Calculated properties

We ran a mean-field microkinetic model on RPBE//rev-vdW-DF2 (worse than guessing on published processes) on thermal atomic layer deposition of Ir on Ir(111) using Ir(CH$_{2}$CHCH$_{2}$)(CO)$_{3}$, O$_{2}$ and NH$_{3}$, pulsed in that order (doses: 10 Pa for 2 s then 100 Pa for 10 s then 100 Pa for 10 s, with 5 s purges) (remark: this model missed its lab check; the model has no sink for the precursor's carbon, so any that stays limits growth; etching, with solid C favoured; that may be false, as this functional puts deposition too far uphill; etching may be this functional's error) and found that its net Ir gain per ALD cycle at a substrate temperature of 100 °C is -32 atoms/nm².